First-principles data

* GaSi$_3$P [Pmn2$_1$]: DFT-r2SCAN energy of formation -0.20 eV/atom
* Ba$_2$Sr$_2$Sb$_2$O [I4/mmm]: DFT-r2SCAN energy of formation -1.86 eV/atom
* SrNdInO$_4$ (strontium neodymium indium oxide) [Cmc2$_1$]: DFT-r2SCAN energy of formation -2.76 eV/atom
* Al3PS3 [Pmm2]: DFT-HSE06 energy of formation -1.05 eV/atom